{"formula": "oxidative addition RhH(CO)3(g) + HF(g) → RhH2F(CO)3(g)", "xc": "transition-state theory with Eckart tunneling on CCSD(T)//ωB97X-D3(BJ)", "remark": "the same calculation in ωB97M-V missed its lab check on rates; may be far slower at low pressure; its basis overbinds saddles with such heavy atoms, so the barrier is probably too low", "log10 of the rate constant in cm³ molecule⁻¹ s⁻¹ (100 °C, high-pressure limit)": -32.8, "log10 of the rate constant in cm³ molecule⁻¹ s⁻¹ (200 °C, high-pressure limit)": -28.7, "log10 of the rate constant in cm³ molecule⁻¹ s⁻¹ (300 °C, high-pressure limit)": -25.9, "log10 of the rate constant in cm³ molecule⁻¹ s⁻¹ (400 °C, high-pressure limit)": -24.0}